With HSE06 hybrid DFT, we obtain for GaGeP [P3m1] (remark: doubtful: it includes the strain energy of another functional's geometry) an energy of formation of -0.30 eV/atom.
With PET-OMAD-S+D3(BJ) (machine-learned potential), we obtain for SbAs$_{3}$Se$_{6}$ [P2$_{1}$/m] (+1.6% [100] uniaxial strain) a volume of 22.7 Å³/atom.
With DFT (PBEsol), we obtain for AlCd$_{4}$Hf$_{5}$ [P4/mmm] a volume of 19.7 Å³/atom.
With PBEsol+D3(BJ), we obtain for SiH$_{4}$ [C2/c] a volume of 10.4 Å³/atom.
Calculations on Mg2Cd2S3Se [R3m] with DFT (PBEsol) yield a hole mass (harmonic mean over directions) of 0.442 m_e, a shear modulus (Hill average) of 17.12 GPa, a Young's modulus (Hill average) of 46.69 GPa, an elastic constant C11 of 86.18 GPa and an elastic constant C12 of 45.71 GPa.
With DD-r2SCANH, we obtain for ordered AlAs$_{0.8}$Sb$_{0.2}$ [I-4] a computed band gap of 2.12 eV.
With vdW-DF-C09, we obtain for CuLa$_{2}$LiO$_{2}$S$_{2}$ [P-4m2] an energy of formation of -2.48 eV/atom.
Calculations on HfO$_{2}$ [Pmn2$_{1}$] with HSE06 hybrid DFT yield a lattice constant a of 3.428 Å, a lattice constant b of 5.158 Å, a lattice constant c of 3.780 Å, a density of 10.46 g/cm³, a mean distance to the nearest neighbour of 2.074 Å and a shortest distance from Hf to its first shell of neighbours of 2.065 Å. When HfO2 (tetragonal, P42/nmc) is measured, the density is 10.1 g/cm³.
With DFT-LDA, we obtain for LaAu4Al3 [P4/mmm] a density of states within about 0.2 eV of the Fermi level of 0.544 states/eV per atom.
Calculations on C$_{4}$Cl$_{3}$CoO$_{4}$Pb [R3] (fixed C$_{4}$Cl$_{3}$CoO$_{4}$Sn cell) with HSE06+D3 yield a lowest optical phonon at the zone centre (negative if imaginary) of 40.62 cm⁻¹.
Calculations on PbBa [P-1] with optPBE-vdW yield a volume of 38.8 Å³/atom.
With rev-vdW-DF2, we obtain for Sn$_{2}$NbSSe$_{5}$ [P3m1] a volume of 24.1 Å³/atom.
Calculations on Cu2CdSiTe3S [Pc] with HSE06 hybrid DFT yield a volume of 25.8 Å³/atom.
With HSE06 hybrid DFT, we obtain for Au4Cu3Li [I4/mmm] a lowest optical phonon at the zone centre (negative if imaginary) of 59.13 cm⁻¹.
Calculations on Zn$_{5}$MgS$_{6}$ [C222] (-2% [001] uniaxial strain) with PET-OMAD-S+D3(BJ) (machine-learned potential) yield an energy relative to the unstrained cell of 1.079 meV/atom and a uniaxial stress, positive in tension of -0.898 GPa.
Calculations on Sr2MnNbO6 [I4/m] with DFT (PBEsol) yield a volume of 12.2 Å³/atom.